β-N4Si3, P_N, 6h N site, neutral, P relaxed off the site; r2SCAN + T-matrix (remark: not checked against measurements; this method makes the pure crystal's conductivity far too high); lowest resonant phonon-scattering frequency (sharp or broad, from the scattering phase shifts): 4.8 THz
cubic BP, C_i, neutral; HSE06 (partly with r2SCAN force constants) + T-matrix (remark: not checked against measurements; from a small supercell, whose images affect the defect strongly); lowest resonant phonon-scattering frequency (sharp or broad, from the scattering phase shifts): 4.4 THz
β-CSi, Nb_C, charge +1, Nb relaxed off the site; HSE06 (partly with r2SCAN force constants) + T-matrix (remark: not checked against measurements; the defect's scattering is probably a little low; a charged defect's resonance can depend on the cell's size; from a small supercell, whose images affect the defect strongly); lowest resonant phonon-scattering frequency (sharp or broad, from the scattering phase shifts): 4.2 THz
zinc-blende Ge0.5Si0.5, Nb_Si, ordered model, charge -1, 2 unpaired electrons; HSE06 (partly with r2SCAN force constants) + T-matrix (remark: not checked against measurements; leaves out scattering by the defect's spin or reorientation; from a small supercell, whose images affect the defect strongly; the real, disordered material conducts heat much less well); lowest resonant phonon-scattering frequency (sharp or broad, from the scattering phase shifts): 2.0 THz